Calculations on V2CuPd5 [I4/mmm] with SevenNet-0 (machine-learned potential) yield a bulk modulus of 162 GPa.
With GGA-PBEsol, we obtain for tetragonal InCu2Mg3 [P4/mmm] (under biaxial strain of +1.5% in the (001) plane) a near-Fermi-level density of states (DOS, window half-width ≈ 0.2 eV) of 0.301 states/eV per atom.
With rVV10, we obtain for trigonal Si2GeSSe5 [P3m1] a Voigt–Reuss–Hill shear modulus of 21.08 GPa, a Hill Young's modulus EH of 53.62 GPa, a single-crystal elastic constant C11 of 126.6 GPa, a single-crystal elastic constant C12 of 39.90 GPa, a single-crystal elastic constant C13 of 15.50 GPa and a single-crystal elastic constant C33 of 34.73 GPa.
Calculations on YNbSe4 [C2/c] (+2% biaxial strain in the (010) plane) with r2SCAN meta-GGA yield an average volume per atom of 25 Å³ per atom.